PBEsol+D3(BJ) predicts that ordered BiSbS1.5Te1.5 (space group Pm) (remark: doubtful: it includes the strain energy of another functional's geometry) has a formation energy per atom of -0.24 eV/atom. r2SCAN meta-GGA gives the (010) face of CdHg2STe2 (space group Cmc21) (slab thickness = 7.7 Å) a computed direct gap Eg,dir of 1.228 eV. DFT (PBEsol) predicts that the (11-20) surface of LaNiCuGa (space group R3m) (4.2 Å film) has a work function of 3.88 eV. TM gives Hf6Zr2Mn (space group P-62m) a density of states N(E) averaged over approximately EF ± 0.4 eV of 1.151 states/eV per atom. optB88-vdW gives the (010) face of Ti3Se4 (space group C2/m) (slab thickness = 8.7 Å) a work function of 4.57 eV. rMS-RPBEl gives Sr4AuGa (space group P4/mmm) a density of states N(E) averaged over approximately EF ± 0.2 eV of 0.877 states/eV per atom. rev-vdW-DF2 predicts that a (110) film of Zr2AsN (about 8 Å thick ({100} on the underlying cubic axes), with P for the outermost As) (remark: doubtful) has a density of states N(E) averaged over approximately EF ± 0.2 eV of 0.530 states/eV per atom. HSE06+D3 predicts that a sheet of Li2PtBr6 (space group P-31m) (number of layers: 3) has a computed direct gap Eg,dir of 2.975 eV.